First-principles data

With ωB97M-V//ωB97X-D3(BJ), we obtain for the gas-phase DEA reaction CHClBr + e⁻ → CHBr + Cl⁻ (remark: not checked against measurements; a ground state's spin is unsure) a thermodynamic energy threshold E$_{thr}$ at 0 K of 0.07 eV. Calculations on a full inhibitor layer of CF3COOH (bound by CF3COOH + OH* → C2O2F3* + H2O) on a-HfO$_2$ slab with 6.7 surface OH per nm² (grafting density 4.2 molecules/nm², 1.19 nm² simulation cell) with r²SCAN+rVV10 (remark: one patch of a glass that a learned potential made) yield an energy of the highest occupied electronic state of the slab with respect to the vacuum level of -6.88 eV and a lowest unoccupied level of the slab relative to vacuum of -3.41 eV. With ωB97M-V/C-PCM//B3LYP-D4, we obtain for the aqueous oxidation of the Ge-H bond of Ge(OH)3-H by HO2⁻ (3 further explicit waters, etchant at 1 mol/L, multistep oxidation) (remark: this method missed its lab check) a free energy of the pre-reaction complex with respect to the isolated reactants at 25 °C of -11.5 kJ/mol, a Gibbs free energy of the first transition state (Ge-O bond formation) relative to the separated reactants at 25 °C of 9.4 kJ/mol, a Gibbs free energy of the intermediate (adduct) relative to the separated reactants at 25 °C of -16.1 kJ/mol and a G$_{rel}$ of the product complex (25 °C, reference: infinitely separated reactants) of -380.6 kJ/mol. Calculations on one additional Mg atom in a low-density amorphous SiO$_2$ network (charge: +2, configurational average over supercells) with HSE06 on r²SCAN geometries (remark: not checked against measurements; the glass is a bond-switching model) yield a barrier to diffuse 10 Å from its lowest-energy site of 1.17 eV.